Calculated properties

Al2SSe2 [Imm2, orthorhombic], (100)-oriented surface, 11.4 Å slab; hybrid DFT (HSE06); electron affinity 3.57 eV
Nb2V2C3 [R3m], N substituting for C (site 1 of 3), 1 in 12; r2SCAN+SOC; density of states within about 0.4 eV of the Fermi level 0.530 states/eV per atom